iPrOH adsorbed on Si(100)-(2×1), with one OH and one H on each dimer, and every OH on the same side of the row, molecularly adsorbed at 0.85 per nm² by r2SCAN+rVV10 (remark: not checked against measurements) → E<sub>slab</sub>+ads − E<sub>slab</sub> − E<sub>ads</sub>,free -0.85 eV